Simulation summary

aqueous cleavage of the Si-H bond of SiH-H on an edge of a ten-atom cage cut from silicon and capped with H, as on a (100) face (a cluster model of silicon) by F⁻ with NH4⁺, with 3 extra waters treated explicitly, 1 mol L⁻¹ preassembled etchant, direct pathway involving no adduct | PBE0-D3(BJ)/SMD//B3LYP-D4 (remark: this method missed its lab check; a lower path may exist) | maximum Gibbs energy rise from the reactants or any minimum to a later transition state at 25 °C: 92.2 kJ/mol | log10 of the per-bond transition state theory rate in s⁻¹ at 25 °C with 1 M preformed etchant complex: -3.4
oxidation by aqueous ClO⁻ of the Si-Si bond at a (100)-like Si(OH)F-Si edge site of the H-terminated Si10 cage model of silicon, 3 extra explicit H2O, [etchant] = 1 M, multistep oxidation pathway | r2SCAN-D4/SMD//B3LYP-D4 (remark: this method missed its lab check; rough, as its top isn't a saddle; only the oxidant's O transfer was searched, and its Cl transfer may be much faster) | maximum Gibbs energy rise from the reactants or any minimum to a later transition state at 25 °C: 24.6 kJ/mol | base-10 logarithm of the per-bond Eyring rate in s⁻¹ at 25 °C and an etchant concentration of 1 mol L⁻¹: 8.5
Si-O bond-breaking step in wet etching of SiO$_2$ (modeled by the Si(OSiH$_3$)F$_2$-OSiH$_3$ cluster) by liquid water, in neat water with 2 additional explicit waters, associative route | ωB97M-V/SMD//B3LYP-D4 (remark: this method missed its lab check) | maximum Gibbs energy rise from the reactants or any minimum to a later transition state at 25 °C: 59.1 kJ/mol | base-10 logarithm of the per-bond Eyring rate (s⁻¹) in neat water at 25 °C: 2.4
the aqueous oxidation of the Ge-Si bond of Ge(SiH3)(OH)2-SiH3 (a cluster model of SiGe) by H2O2, no further explicit waters, etchant at 1 mol/L, multistep oxidation | ωB97M-V/C-PCM//B3LYP-D4 (remark: this method missed its lab check; ωB97M-V's barriers for Ge and SiGe are far above those from measured etch rates) | maximum Gibbs energy rise from the reactants or any minimum to a later transition state at 25 °C: 112.8 kJ/mol | base-10 logarithm of the per-bond Eyring rate in s⁻¹ at 25 °C and an etchant concentration of 1 mol L⁻¹: -7.0